At the MACE-MPA-0+D3(BJ) (machine-learned potential) level, the neutral hydrogen interstitial in TiSiC₂ (space group P-4m2, no. 115) (32-atom simulation cell, with respect to the elemental phases) shows a formation enthalpy of -0.4 eV.
At the AM05 level, neutral antisite ruthenium on the tungsten sublattice in TiNbWRu (space group Pmmm, no. 47) (supercell size: 32 atoms) shows a DOS near EF (about ±0.4 eV) of 0.575 states/eV per atom.
At the PET-OMAD-S (machine-learned potential) level, RuB (space group I41md) shows a volume per atom of 10 A^3/atom.
According to MACE-MPA-0 (machine-learned potential), HfV₃C₄ (space group R-3m, no. 166) has a formation energy from the elements of -0.5 eV atom⁻¹.